Computed values

Formula & Method & log10 of the gate threshold voltage drift in mV \\
\hline
threefold-coordinated N adjacent to Nb in 2 nm HfO$_2$ on 1.6 nm SiO$_2$ & HSE06 trap levels in multiphonon rate equations with Poisson's equation & -0.664 \\